DFT results

Compound, Symmetry, System, Functional, Formation enthalpy [eV per atom]
orthorhombic V3CP, #63, -, DFT-r2SCAN, -0.79
orthorhombic NaGdTi2O6, #31, -, r²SCAN+U, -3.30
hexagonal TiMoN2, #187, spin-restricted, r²SCANh, -1.07
MnFe3Si4, R3, -, DFT-r2SCAN, -0.28
rhombohedral PbSnTeSe, #160, -, DFT-r2SCAN, -0.45
monoclinic BaSr2Y2Cu2PtO10, #8, -, r²SCAN+U, -2.50
rhombohedral Al6C3N2, #166, -, DFT-HSE06, -0.61
rhombohedral Sb4Se3, #166, -, r²SCAN+rVV10, -0.18
monoclinic ReMn3As4, #6, -, DFT-r2SCAN, -0.28
rhombohedral ordered Cd0.8Zn0.2Se, #160, -, HSE06+D3, -0.70
TiSnSi, C2/c, -, DFT-r2SCAN, -0.18
Sr2RhCu, P63/mmc, -, vdW-DF3-opt2, -0.22